First-principles data

## Ho2Te3 [Fddd]
hybrid DFT (HSE06) results
remark: 4f levels left out
computed electronic band gap: 1.09 eV

## hexagonal Ti4Al3C6 [P63/mmc]
r2SCANh results
computed electronic band gap: 0.00 eV